First-principles data

Ti3WC4 in No. 166; time-dependent r²SCAN; main EELS peak energy (TDDFT): 24.5 eV
B2 IrGa; time-dependent LDA; main EELS peak energy (TDDFT): 24.2 eV
GdCuAl3 in No. 107; time-dependent r²SCAN; main EELS peak energy (TDDFT): 15.0 eV
ZrRh in No. 62; time-dependent r²SCAN; main EELS peak energy (TDDFT): 20.2 eV
monoclinic Bi3FeMo2O12; time-dependent r²SCAN; main EELS peak energy (TDDFT): 20.8 eV
FeSb3O7 in No. 4; time-dependent r²SCAN; main EELS peak energy (TDDFT): 22.3 eV
KFe2S3 in No. 63; time-dependent r²SCAN; main EELS peak energy (TDDFT): 19.5 eV
Hf3NbC4 in No. 166; time-dependent r²SCAN; main EELS peak energy (TDDFT): 22.7 eV
ordered In0.5Al0.5P in No. 115; time-dependent r²SCAN; main EELS peak energy (TDDFT): 15.3 eV
Ca3GdTe4 in No. 47; time-dependent r²SCAN; main EELS peak energy (TDDFT): 14.8 eV
Mn3Ga2Al2 in No. 12; time-dependent r²SCAN; main EELS peak energy (TDDFT): 17.2 eV
Rh in No. 221; time-dependent r²SCAN; main EELS peak energy (TDDFT): 29.8 eV
Hf2VFeAl2 in No. 38; time-dependent r²SCAN; main EELS peak energy (TDDFT): 18.3 eV
Zr2CoSi2 in C2/m; time-dependent r²SCAN; main EELS peak energy (TDDFT): 19.0 eV
Sr2MnMoO6 in No. 139; time-dependent r²SCAN; main EELS peak energy (TDDFT): 30.5 eV
MnIrCl6 in No. 5; time-dependent r²SCAN; main EELS peak energy (TDDFT): 23.1 eV
Li3Nb6O11 in No. 164; time-dependent r²SCAN; main EELS peak energy (TDDFT): 24.0 eV
GdHfB4 in No. 191; time-dependent r²SCAN; main EELS peak energy (TDDFT): 20.9 eV
Hf3SnC in No. 63; time-dependent r²SCAN; main EELS peak energy (TDDFT): 18.1 eV
Mn2Fe5Al in No. 139; time-dependent LDA; main EELS peak energy (TDDFT): 22.7 eV
LiBC4N4 in P-43m; time-dependent LDA; main EELS peak energy (TDDFT): 18.5 eV
rock-salt BaS in Fm-3m; time-dependent r²SCAN; main EELS peak energy (TDDFT): 24.6 eV
ordered Ga0.5Al0.5P in No. 115; time-dependent r²SCAN; main EELS peak energy (TDDFT): 16.6 eV
NbO(AsO4) in No. 129; time-dependent r²SCAN; main EELS peak energy (TDDFT): 25.6 eV
NiCoS4 in P21/c; time-dependent r²SCAN; main EELS peak energy (TDDFT): 23.3 eV
Au12TlSn6 in R-3; time-dependent r²SCAN; main EELS peak energy (TDDFT): 18.3 eV
Al2CS in No. 166; time-dependent r²SCAN; main EELS peak energy (TDDFT): 19.0 eV
MgCr2V2Se8 in No. 44; time-dependent r²SCAN; main EELS peak energy (TDDFT): 19.7 eV
alpha-rhombohedral B; time-dependent r²SCAN; main EELS peak energy (TDDFT): 25.2 eV
MgPt5As in No. 123; time-dependent r²SCAN; main EELS peak energy (TDDFT): 27.1 eV